* potassium disulfide [#189]: r2SCAN+rVV10 crystal density 1.98 g/cm³, energy above the convex hull of competing phases -30 meV atom⁻¹, cohesive energy per atom 3.12 eV per atom [observed: density 1.97 g/cm³]
* Fe1 Hf1 O3 [#148]: PBE crystal density 7.89 g/cm³, energy above the convex hull of competing phases 204 meV atom⁻¹, cohesive energy per atom 6.45 eV per atom, DOS at EF 0.25 per eV per atom
* Er1 K1 Te2 [#166]: r2SCAN crystal density 5.47 g/cm³, energy above the convex hull of competing phases -149 meV atom⁻¹
* Si(NH3)H4 [R3m]: r2SCAN+D4 crystal density 0.87 g/cm³
* iron(II) fluoride [#61]: r2SCAN+U crystal density 4.60 g/cm³, energy above the convex hull of competing phases 29 meV atom⁻¹ [observed: FeF2 (rutile, P42/mnm): density 4.28 g/cm³]
* Cr2 O6 Os1 [#136]: r2SCAN+U crystal density 7.12 g/cm³, DOS at EF 0.242 per eV per atom
* F2 O1 Pb2 [#137]: r2SCAN+rVV10 crystal density 8.35 g/cm³, energy above the convex hull of competing phases -1 meV atom⁻¹, cohesive energy per atom 4.23 eV per atom [observed: density 8.16 g/cm³ (single crystal, measured density)]
* Cd1 Li2 Sn1 [#216]: r2SCAN crystal density 5.25 g/cm³, energy above the convex hull of competing phases -34 meV atom⁻¹, cohesive energy per atom 2.23 eV per atom, DOS at EF 0.04 per eV per atom
* NaNbN2 [R-3m]: r2SCAN crystal density 5.02 g/cm³, cohesive energy per atom 5.26 eV per atom
* Au1 Cs2 Ge4 Rb1 [#59]: r2SCAN+rVV10 crystal density 5.02 g/cm³, cohesive energy per atom 3.13 eV per atom
* Al2 Mg15 Sr2 [#166]: r2SCAN crystal density 2.10 g/cm³, cohesive energy per atom 1.96 eV per atom, DOS at EF 0.33 per eV per atom
* B6 La1 Mn12 [#12]: r2SCAN crystal density 6.56 g/cm³, energy above the convex hull of competing phases 82 meV atom⁻¹, cohesive energy per atom 4.42 eV per atom, DOS at EF 0.47 per eV per atom
* Ba1 Ge1 K2 S4 [#36]: PBE crystal density 3.02 g/cm³, energy above the convex hull of competing phases 29 meV atom⁻¹, cohesive energy per atom 3.68 eV per atom
* B2 C2 Tb1 [#127]: PBE crystal density 6.58 g/cm³, energy above the convex hull of competing phases -30 meV atom⁻¹, DOS at EF 0.18 per eV per atom
* copper indium sulfide [#156]: r2SCAN+rVV10 crystal density 5.28 g/cm³, cohesive energy per atom 3.78 eV per atom [observed: CuInS2 (tetragonal, I-42d): density 4.73 g/cm³]
* As1 Ca1 Mg2 P1 [#156]: r2SCAN+rVV10 crystal density 2.91 g/cm³, energy above the convex hull of competing phases 4 meV atom⁻¹, cohesive energy per atom 3.63 eV per atom